Calculated properties

calcium nickel arsenide CaNi2As2 (space group I4/mmm, no. 139), (100) slab, 6.2 Å thick layer / MACE-MPA-0 (machine-learned potential) / surface energy γ 0.93 J/m²
Pt-Sn compound Pt2Sn3 (space group P63/mmc, no. 194), (0001) slab, 19.5 Å thick layer / DFT-LDA (remark: doubtful: it includes the strain energy of another functional's geometry) / surface energy γ 0.97 J/m²
titanium niobium oxide TiNbO4 (space group I-4m2, no. 119), (100) slab, 3.9 Å thick layer / BLYP (remark: doubtful: it includes the strain energy of another functional's geometry) / surface energy γ 0.47 J/m²
indium gallium phosphide In4GaP5 (space group R3m, no. 160), (11-20) slab, 6.2 Å thick layer / PBE+D3(BJ) (remark: doubtful: it includes the strain energy of another functional's geometry) / surface energy γ 0.84 J/m²
tantalum niobium carbide TaNbC2 (space group P-6m2, no. 187), (11-20) slab, 6.1 Å thick layer / GGA-PBE / surface energy γ 2.47 J/m²
PVO4 (100) (space group I-4, no. 82), 7.9 Å thick layer / GGA-PBE / surface energy γ 0.65 J/m²
cobalt nickel silicide CoNiSi (space group Pnma, no. 62), (100) slab, 4.9 Å thick layer / PET-OMat-S (machine-learned potential) / surface energy γ 2.10 J/m²
TaNbAsP (010) (space group Imm2, no. 44), 10.3 Å thick layer / SevenNet-l3i5 (machine-learned potential) / surface energy γ 2.18 J/m²
Na3HF2 (001) (space group C2/m, no. 12), 12.7 Å thick layer / GGA-PBE / surface energy γ 0.36 J/m²
In2NAs (11-20) (space group P3m1, no. 156), 7.7 Å thick layer / PET-OMat-S (machine-learned potential) / surface energy γ 0.21 J/m²
hexagonal close-packed magnesium (10-10), 11.0 Å thick layer / LDA (VWN) (remark: doubtful: it includes the strain energy of another functional's geometry) / surface energy γ 0.68 J/m²; vs experiment: Mg (P63/mmc): mean surface energy 0.79 J/m²
Nb2CN (11-20) (space group P-6m2, no. 187), 8.9 Å thick layer / GGA-PBEsol / surface energy γ 3.00 J/m²